First-principles data

With PBEsol on HSE06 geometries, we obtain for a niobium–lutetium defect pair (Nb_Hf–Lu_Hf) in monoclinic hafnia (P21/c) (charge -1, spin 1/2, about C1 symmetry, nucleus: O with 1 Nb at 2.02 Å and 2 Hf at 2.07 to 2.12 Å, 2.02 Å from the atom with the most spin) (remark: the sign means little, as η is near 1) an electric quadrupole interaction constant eQV_zz/h of O-17 of -1.35 MHz.